cubic CoNb3 (Fm-3m, #225) by RPA@r2SCAN → formation energy 0.02 eV/atom
cubic Sr3GeO5 (P-43m, #215) by TM → formation energy -2.60 eV/atom
Sr2ScTaO6 (P4/mmm) by SOGGA → formation energy -3.20 eV/atom
Nb4Co3Ir (I4/mmm) by MACE-MPA-0 (machine-learned potential) → formation energy -0.17 eV/atom
tetragonal NbTa2Si2 (P4/mbm, #127) by PET-OMat-S (machine-learned potential) → formation energy -0.58 eV/atom
CaAl2Te2Se2 (Pnc2) by MACE-MPA-0+D3(BJ) (machine-learned potential) → formation energy -0.98 eV/atom
orthorhombic ordered Hg0.4Zn0.6S0.4Te0.6 (Imm2, #44) by DFT (r2SCAN) → formation energy -0.47 eV/atom
Bi2Sb2S3Se3 (R3m) by rVV10 → formation energy -0.35 eV/atom
tetragonal Nb3ZrN4 (I4/mmm, #139) by SG4 (remark: doubtful: it includes the strain energy of another functional's geometry) → formation energy -1.32 eV/atom
monoclinic ordered SnCdSe0.5Te1.5 (Pm, #6) by MS0 → formation energy -0.30 eV/atom
FrOsF6 (R-3) by DFT (PBEsol) → formation energy -2.16 eV/atom
orthorhombic AgYTeSe (Cmm2, #35) by DFT (r2SCAN) → formation energy -1.26 eV/atom